Q: What does RPBE give for a 6-atom Pd cluster on TiN(111) terminated by a complete NH layer at the positions of the next N layer (lowest-energy geometry found, no chemical reaction with the support) (remark: the same calculation in r2SCAN+rVV10 missed its lab check; the program warned about an electronic state; a cluster changed between flat and heaped in this method; an idealized termination; the flat form isn't level)?
A: The binding energy per atom against isolated adatoms (positive if bound) is 1.18 eV, the energy to detach one atom as an isolated adatom is 1.71 eV, the binding energy per atom against free atoms (positive if bound) is 1.71 eV, the energy to split into adsorbed clusters of 4 and 2 atoms is 2.24 eV and the energy to split into adsorbed clusters of 3 and 3 atoms is 2.23 eV.